First-principles data

crystal & system & method & remark & ionization potential [eV] \\
\hline
SnSSe & nanosheet & WC & doubtful & 5.88 \\
Sn$_3$CdO$_4$ & nanosheet, uniaxially strained in-plane by +2%, normal to a shortest lattice vector, remaining dimensions unchanged & DFT (LDA) & doubtful & 4.50 \\
WSSe & nanosheet, under an in-plane biaxial strain of +1.6% & DFT (PBE) & doubtful & 5.74 \\
Bi$_2$Te$_2$Se & nanosheet & PBE+D3 & - & 5.47 \\